Crystal, Symmetry, Theory, Energy of formation [eV/atom]
CdPb3, Pm-3m, r²SCAN, 0.1
KAu(SeH)2, C2, r2SCAN+rVV10, -0.4